Calculated properties

LC-ωPBE-D3(BJ)/SMD//B3LYP-D4 run on tin-oxo resist model compound Sn(CH3)(OH)2-OSn(OH)2CH3 undergoing Sn–O cleavage by HCl in aqueous medium, 3 further explicit waters, etchant at 1 mol/L, its parts already together, a path on which the metal first binds the new group (remark: this method missed its lab check; the change with temperature is unreliable; the vibrations don't confirm a saddle; the metal has fewer neighbors than in many solids, so may react far more easily than its film; the metal may hold too few waters; ωB97M-V's barriers on metals are below measured ones; forms with a further bridge, which can be much lower, were left out) finished: log10 k (Eyring, per bond, k in s⁻¹, 80 °C, 1 M preassociated etchant) = 10.3
PBE0-D3(BJ)/SMD//B3LYP-D4 run on Ti–O bond scission in aqueous Ti(OH)3-OTi(OH)3, a molecular model of TiO2, by H2O with the aid of NH3, 3 further explicit waters, etchant at 1 mol/L, hydrolysis (remark: this method missed its lab check; the change with temperature is unreliable; B3LYP-D4 and ωB97M-V disagree, so the saddle may be misplaced; the metal has fewer neighbors than in many solids, so may react far more easily than its film; the metal may hold too few waters; ωB97M-V's barriers on metals are below measured ones; forms with a further bridge, which can be much lower, were left out) finished: lg(k/s⁻¹) per bond from Eyring theory at 80 °C and c(etchant) = 1 mol/L = 5.3
ωB97M-V/C-PCM//B3LYP-D4 run on HCl etching of the In-O bond of the In(OH)2(H2O)-OGa(OH)2(H2O) cluster (model of an In, Ga, Zn or Sn oxide, e.g. IGZO or ITO) in water, 3 further explicit waters, etchant at 1 mol/L, its parts already together, a path on which the metal first binds the new group (remark: this method missed its lab check; the change with temperature is unreliable; the metal has fewer neighbors than in many solids, so may react far more easily than its film; the metal may hold too few waters; ωB97M-V's barriers on metals are below measured ones; forms with a further bridge, which can be much lower, were left out) finished: log10 k (Eyring, per bond, k in s⁻¹, 80 °C, 1 M preassociated etchant) = 6.5
LC-ωPBE-D3(BJ)/SMD//B3LYP-D4 run on Si–H oxidation in SiH(GeH3)2–H (SiGe cluster model) by H2SO5(aq), 3 further explicit waters, etchant at 1 mol/L, its parts already together, one-step oxidation (remark: this method missed its lab check; the change with temperature is unreliable; B3LYP-D4 and ωB97M-V disagree, so the saddle may be misplaced) finished: log10 k (Eyring, per bond, k in s⁻¹, 80 °C, 1 M preassociated etchant) = -11.0, log10 k (Eyring, per bond, k in s⁻¹, 130 °C, 1 M preassociated etchant) = -9.1
r2SCAN-D4/SMD//B3LYP-D4 run on aqueous cleavage of the Ge-O bond of GeH(GeH3)2-OH (a cluster model of germanium) by OH⁻, 3 further explicit waters, etchant at 1 mol/L, associative path (remark: this method missed its lab check; the change with temperature is unreliable) finished: lg(k/s⁻¹) per bond from Eyring theory at 80 °C and c(etchant) = 1 mol/L = 6.5
r2SCAN-D4/SMD//B3LYP-D4 run on NH3-assisted Si(NH2)(OH)2-N(SiH3)2 + H2O reaction (aqueous Si–N cleavage, silicon nitride cluster model), 3 further explicit waters, etchant at 1 mol/L, associative path (remark: this method missed its lab check; the change with temperature is unreliable; ωB97M-V's Si-N barriers are far below those from measured etch rates) finished: lg(k/s⁻¹) per bond from Eyring theory at 80 °C and c(etchant) = 1 mol/L = 3.9
LC-ωPBE-D3(BJ)/SMD//B3LYP-D4 run on aqueous reaction in which the HO2⁻ anion oxidizes the silicon–tin bond of the SiGeSn model cluster SiF3-SnH3, 3 further explicit waters, etchant at 1 mol/L, multistep oxidation (remark: this method missed its lab check; the change with temperature is unreliable) finished: lg(k/s⁻¹) per bond from Eyring theory at 80 °C and c(etchant) = 1 mol/L = 4.0
PBE0-D3(BJ)/SMD//B3LYP-D4 run on cleavage of the Si–O bond by the oxygen atom of NH2OH in a Si(OSiH3)2F-OSiH3 cluster representing SiO2 in water, 3 further explicit waters, etchant at 1 mol/L, associative path (remark: this method missed its lab check; the change with temperature is unreliable) finished: lg(k/s⁻¹) per bond from Eyring theory at 80 °C and c(etchant) = 1 mol/L = -0.4
PBE0-D3(BJ)/SMD//B3LYP-D4 run on Si-O bond-breaking reaction in wet etching of As-doped oxide (modeled as a Si(OH)3-OAs(OH)2 cluster) by aqueous H2PO4⁻, 3 further explicit waters, etchant at 1 mol/L, associative path (remark: this method missed its lab check; the change with temperature is unreliable) finished: lg(k/s⁻¹) per bond from Eyring theory at 80 °C and c(etchant) = 1 mol/L = 3.9, lg(k/s⁻¹) per bond from Eyring theory at 160 °C and c(etchant) = 1 mol/L = 3.6
DLPNO-CCSD(T)/CBS//B3LYP-D4 plus ωB97M-V/SMD solvation run on aqueous oxidation of the Si-P bond of SiH2(OH)-PH2 (a cluster model of phosphorus-doped silicon) by H2O2 with NH3, 3 further explicit waters, etchant at 1 mol/L, its parts already together, multistep oxidation (remark: this method missed its lab check; the change with temperature is unreliable) finished: log10 k (Eyring, per bond, k in s⁻¹, 80 °C, 1 M preassociated etchant) = 3.0
PBE0-D3(BJ)/SMD//B3LYP-D4 run on the aqueous cleavage of the Si-Si bond of SiH(OSiH3)2-SiH3 (a cluster model of silicon's native oxide) by OH⁻ with N(CH3)4⁺, 3 further explicit waters, etchant at 1 mol/L, its parts already together, associative path (remark: this method missed its lab check; the change with temperature is unreliable) finished: log10 k (Eyring, per bond, k in s⁻¹, 80 °C, 1 M preassociated etchant) = 6.4
r2SCAN-D4/SMD//B3LYP-D4 run on B–N bond cleavage in B(NH2)2–NHB(NH2)2 (cluster model of BN) by aqueous acid hydrolysis with H3O⁺, 3 further explicit waters, etchant at 1 mol/L, associative path (remark: this method missed its lab check; the change with temperature is unreliable; probably overstates the barrier, as another protonated group would leave first) finished: lg(k/s⁻¹) per bond from Eyring theory at 80 °C and c(etchant) = 1 mol/L = 6.0, lg(k/s⁻¹) per bond from Eyring theory at 160 °C and c(etchant) = 1 mol/L = 7.2